With transition-state theory on optB88-vdW//r²SCAN+rVV10, we obtain for the reaction butanal → C4H7O* + H* (by C-H scission) on amorphous MoO3 with an OH density of 4.1 nm⁻², as a model of native Mo oxide (surface cell area 1.46 nm², p = 10 Pa) (remark: r2SCAN+rVV10 missed its lab check on sticking probabilities; from a constrained structure, not a true saddle; its electronic state is in doubt; one patch of a glass that a learned potential made; with estimated vibrations) a log10 of the first-order rate constant for reaction of the adsorbed species, in s⁻¹, at 250 °C of -10.3.
Calculations on thermal ALD of IrAl on Al/Ir-terminated IrAl(110) from Ir(EtCp)(cod), then Al(N(CH3)2)3, then H2 (doses: 10 Pa for 2 s then 100 Pa for 10 s then 100 Pa for 10 s, with 5 s purges, cod: 1,5-cyclooctadiene) with a mean-field microkinetic model on optB88-vdW//rev-vdW-DF2 (worse than guessing on published processes) (remark: this model missed its lab check; the model has no sink for the precursor's carbon, so any that stays limits growth; no growth of IrAl, with solid AlN favoured; that may be false, as this functional puts deposition too far uphill; not yet steady) yield a net per-cycle Al growth at 200 °C of 0.091 atoms/nm² and a net per-cycle Ir growth at 200 °C of 0.020 atoms/nm².